{"formula": "Hf2TiVO8", "sg": "P-1", "xc": "AM05", "remark": "doubtful: it includes the strain energy of another functional's geometry", "ΔH_mix relative to Ti3VO8 (C2/m) and Hf3VO8 (C2/m) [meV atom⁻¹]": 3.993}